Calculated properties

| Crystal | Space group | Functional | Remark | Result |
|---|---|---|---|---|
| NaPt2Se3 | P-3m1 | DFT-r2SCAN | - | theoretical bandgap energy 0.97 eV |
| La2ZrPt4Ga3 | P-4m2 | DFT-r2SCAN | - | modulus of the zirconium nuclear quadrupole coupling e²Qq/h 29.3 MHz; highest Zr NQR frequency 8.80 MHz |
| SrF2 | P-62m | DFT-r2SCAN | - | mean atoms-in-molecules (AIM) basin volume for Sr 15.7 Å3; mean atoms-in-molecules (AIM) basin volume for F 14.0 Å3 |
| KNiRhBr6 | P312 | r2SCAN+U+rVV10 | - | volume per atom 29.3 Å^3/atom |
| MgZrPt | Pnma | DFT-r2SCAN | - | theoretical Eg (with SOC) 0.00 eV |
| Cd2OS | I-42d | r2SCAN shifted to the HSE06 gap | - | static refractive index n(0) 2.34; high-frequency dielectric constant ε∞ 5.45; real refractive index (589 nm) 2.43; zero-frequency electronic birefringence Δn(0) 0.001; birefringence at 589 nm 0.092; absorption threshold for vertical transitions at α = 1 μm⁻¹ 1.38 eV |
| Fr3IrF6 | C2/m | r2SCAN shifted to the HSE06 gap | - | absorption threshold for vertical transitions at α = 1 μm⁻¹ 5.73 eV; theoretical onset energy in excess of the band gap Eg 1.72 eV; absorption threshold for vertical transitions at α = 10 μm⁻¹ 8.15 eV; α_direct at λ = 589 nm 0.00 per μm; ideal solar cell efficiency for a 0.5 μm thick absorber with direct absorption only 0.0 % |
| CdZn3Al8S16 | R3m | DFT-r2SCAN | - | VBM-referenced center of mass of the occupied S 3p partial DOS -2.42 eV |
| ZrMnAl5 | P4/mmm | DFT-r2SCAN | - | zz component of the Zr electric-field-gradient tensor in its principal axis system -4.68 ×10²¹ V/m²; η of the EFG at Zr 0.00; modulus of the zirconium nuclear quadrupole coupling e²Qq/h 19.9 MHz; highest Zr NQR frequency 5.97 MHz; zz component of the Mn electric-field-gradient tensor in its principal axis system 2.09 ×10²¹ V/m²; η of the EFG at Mn 0.00 |
| C16H16F3NO4 | P-1 | r2SCAN+rVV10 | - | me* (DOS) 7.6 m0; effective density of states at the conduction band edge at 300 K 5.3e+20 cm^-3; energy separation to the next conduction band 0.15 eV; hole effective mass 32 m0; mdh* 14 m0; VB effective density of states at 300 K 1.3e+21 cm^-3 |
| Rb2PrPmSe4 | P2/m | r2SCAN+rVV10 | - | mean atoms-in-molecules (AIM) basin volume for Rb 28.6 Å3; mean atoms-in-molecules (AIM) basin volume for Pr 20.9 Å3; mean atoms-in-molecules (AIM) basin volume for Pm 19.6 Å3; mean atoms-in-molecules (AIM) basin volume for Se 40.0 Å3 |
| Ti5Ta4Nb | C2/m | DFT-r2SCAN | - | Drude plasma frequency 3.54 eV; root mean square (RMS) electron velocity on the Fermi surface 2.46 ×10⁵ m/s; resistivity–mean free path product (ρλ) 10.4 ×10⁻¹⁶ Ω m²; minimum plasma frequency 2.71 eV; maximum plasma frequency 4.74 eV; ρλ product along the best axis 5.96 ×10⁻¹⁶ Ω m² |
| SrSeO3 | P21/c | DFT-HSE06 | - | theoretical bandgap energy 5.90 eV |
| MnAl5 | P6322 | DFT-r2SCAN | metallic, and in good metals electrons carry most of the heat | K/μ 1.26; longitudinal speed of sound 6.94 km/s; shear sound velocity 4.31 km/s; mean sound speed 4.75 km/s; Debye temperature θD 574 K; amorphous limit of the lattice thermal conductivity 1.4 W m-1 K-1 |
| BPBr6 | Pnma | r2SCAN+rVV10 | - | energy separation between the two highest valence bands 0.00 eV |
| FeTiF6 | C2 | r2SCAN+U shifted to the HSE06 gap | - | static refractive index n(0) 1.67; high-frequency dielectric constant ε∞ 2.79; real refractive index (589 nm) 1.83; zero-frequency electronic birefringence Δn(0) 0.037; birefringence at 589 nm 0.088; absorption threshold for vertical transitions at α = 1 μm⁻¹ 2.32 eV |
| Ba2Ca2Bi2S | I4/mmm | r2SCAN+rVV10 | - | mean atoms-in-molecules (AIM) charge on Ba 1.32 e; mean atoms-in-molecules (AIM) charge on Ca 1.41 e; mean atoms-in-molecules (AIM) charge on Bi -1.95 e; mean atoms-in-molecules (AIM) charge on S -1.55 e |
| AcRuO4Cl | C2/m | DFT-r2SCAN | - | unsigned on-site spin magnetic moment (Ru, w/ SOC) 0.76 μ_B; unsigned on-site spin magnetic moment (O, w/ SOC) 0.17 μ_B |
| GaMo4Te8 | F-43m | r2SCAN+rVV10 | - | VBM-referenced center of mass of the occupied Te 5s partial DOS -11.44 eV; tellurium 5p occupation number per atom 4.1; VBM-referenced center of mass of the occupied Te 5p partial DOS -3.12 eV |
| NaYbCl4 | P2/c | r2SCAN+rVV10 | - | E_f -2.32 eV atom⁻¹ |
| C6H10N4O4 | P-1 | r2SCAN+rVV10 | - | carbon 2p occupation number per atom 2.2; VBM-referenced center of mass of the occupied C 2p partial DOS -5.49 eV; hydrogen 1s occupation number per atom 0.6; VBM-referenced center of mass of the occupied H 1s partial DOS -5.49 eV; oxygen 2p occupation number per atom 4.6; VBM-referenced center of mass of the occupied O 2p partial DOS -3.24 eV |
| MgV4S8 | P-1 | DFT-r2SCAN | - | volume per atom 18.3 Å^3/atom |
| RhSn | P213 | DFT-r2SCAN | - | interband ε2 at 3 eV 13; interband ε2 at 5 eV 15 |
| LiPrW2O8 | P-1 | DFT-r2SCAN | - | elastic constant C44 44.7 GPa; elastic constant C55 38.5 GPa; elastic constant C66 39.2 GPa; elastic constant C14 10.1 GPa; elastic constant C15 -6.4 GPa; elastic constant C16 8.3 GPa |